Computed values

Crystal & System & Method & Remark & Relaxation volume (charge -1, Fermi level at the valence band top) [Å³] & Relaxation volume (charge -1, Fermi level at the conduction band bottom) [Å³] \\
\hline
beta-Si$_{3}$N$_{4}$ & substitutional Cr impurity at the Si site, charge-state-specific ground-state geometry & DD-r2SCAN & not checked against measurements & 7.6 & 5.4 \\